Task: estimate the r²SCAN+U result for PuAgKCl6 (P-31c).
Answer: nearest neighbours (Pu–Cl) 2.62 Å, nearest neighbours (Ag–Cl) 2.75 Å and nearest neighbours (K–Cl) 3.14 Å

Task: estimate the r²SCAN result for Sc2CoAg (P4/mmm).
Answer: nearest neighbours (Sc–Co) 2.73 Å and nearest neighbours (Sc–Ag) 2.98 Å

Task: estimate the r²SCAN+rVV10 result for C40H20F10O6 (P-1).
Answer: nearest neighbours (C–H) 1.08 Å, nearest neighbours (C–C) 1.21 Å, nearest neighbours (C–O) 1.21 Å and nearest neighbours (C–F) 1.33 Å

Q: What does r²SCAN+rVV10 give for Ba3Sb2 (I-42d)?
A: The nearest neighbours (Ba–Sb) is 3.39 Å.

Q: What does r²SCAN+rVV10 give for InGeF5 (C2/m)?
A: The nearest neighbours (In–F) is 2.04 Å and the nearest neighbours (Ge–F) is 2.07 Å.

Task: estimate the r²SCAN result for RhLa2Ca (R3m).
Answer: nearest neighbours (La–Rh) 2.85 Å and nearest neighbours (Ca–Ca) 4.13 Å

Task: estimate the r²SCAN+rVV10 result for SbAs2Se6 (C2/c).
Answer: nearest neighbours (Se–Se) 2.35 Å, nearest neighbours (As–Se) 2.40 Å and nearest neighbours (Sb–Se) 2.73 Å

Q: What does r²SCAN give for Zn2HgTl3F9 (P-3m1)?
A: The nearest neighbours (Zn–F) is 2.02 Å, the nearest neighbours (Hg–F) is 2.29 Å and the nearest neighbours (Tl–F) is 2.95 Å.

Task: estimate the r²SCAN result for Sn8ZnSr4 (Pmm2).
Answer: nearest neighbours (Zn–Sn) 2.65 Å, nearest neighbours (Sn–Sn) 2.82 Å, nearest neighbours (Sr–Sn) 3.42 Å and nearest neighbours (Sr–Zn) 3.43 Å

Task: estimate the r²SCAN result for CdCaPH (P63mc).
Answer: nearest neighbours (Cd–H) 1.86 Å, nearest neighbours (Ca–H) 2.51 Å and nearest neighbours (Cd–P) 2.57 Å

Task: estimate the r²SCAN+rVV10 result for C2H8Br3CuNO (P-1).
Answer: nearest neighbours (H–O) 0.98 Å, nearest neighbours (N–H) 1.03 Å, nearest neighbours (H–C) 1.09 Å, nearest neighbours (H–Br) 2.32 Å and nearest neighbours (Cu–Br) 2.41 Å

Q: What does r²SCAN+U give for V(SO4)F (P-1)?
A: The nearest neighbours (S–O) is 1.46 Å and the nearest neighbours (V–F) is 1.93 Å.